crystal; symmetry; system; functional; result
ThNa2Sb2; P-3m1; -; r2SCAN+SOC; V/N 31.7 Å^3/atom
rhombohedral perovskite CuLaO3; -; -2% uniaxial strain parallel to [0001]; HSE06; theoretical Eg 0.00 eV